DFT results

At the ωB97X-D3(BJ) level, the gas-phase abstraction channel Ni(tmeda)Cl2 + Cl → Ni(CH3N(CH2)CH2CH2N(CH3)CH3)Cl2 + HCl (tmeda: tetramethylethylenediamine) shows a length of the newly formed Cl–H bond in the second product of 1.28 angstrom, a Mayer bond order of the second product's new chlorine–hydrogen bond of 0.99 and a Cl Hirshfeld charge (product 2) of -0.13 e.
According to ωB97X-D3(BJ), the gas-phase abstraction Si(CH3)3(N(CH3)2) + Cl → Si(CH2)(CH3)2(N(CH3)2) + HCl has a length of the newly formed Cl–H bond in the second product of 1.28 angstrom, a Mayer bond order of the second product's new chlorine–hydrogen bond of 0.99 and a Cl Hirshfeld charge (product 2) of -0.13 e.